Simulation summary

a single V adatom on Si(100)-(2×1), with one Cl on each dimer atom was studied in r²SCAN+rVV10 (remark: a lower site may have been missed), where its nearest-neighbor Cl distance at the saddle point of the minimum-barrier hop equals 2.43 angstrom, its zTS − z_top(clean) for the lowest-barrier hop equals -0.53 angstrom, its Bader charge at the saddle point of the lowest-barrier hop equals 0.97 e and its abs(ms) of the adatom from Hirshfeld partitioning, saddle point of the lowest-barrier hop equals 3.24 μB.